DFT results

Sr2AlAsO6 (Fm-3m), +1% uniaxial strain parallel to [111] / r2SCAN+D3(BJ)-ATM / static εr 17.3
Mg2Al2O5 (Ima2) / SevenNet-l3i5 (machine-learned potential) / heat of formation -2.79 eV/atom
Zr3Se2 (I4/mmm) / r2SCAN+rVV10 / density 6.613 g/cc / average distance from each atom to its closest neighbor 2.755 Å / lattice constant a 3.625 Å / lattice constant c 16.50 Å / average distance from the Zr site to its first coordination shell 3.011 Å
In6N3S2O (C2/m) / r2SCAN meta-GGA / mean atomic volume 16.0 Å³/atom